(0001) face of beta-Si3N4 bearing 6.0 chlorine atoms and 6.0 NH groups per square nanometer, etch step (*N)2(*NH)SiCl + HCl(g) → (*N)(*NH)SiCl2 + *NH (HCl breaking the Si-N back bond (to *N)), supercell cross-section 1.50 nm²
functional: r²SCAN+rVV10
remark: the product is barely a minimum
equilibrium length of the product's new Si-Cl bond: 2.13 angstrom
equilibrium length of the product's new N-H bond: 1.00 angstrom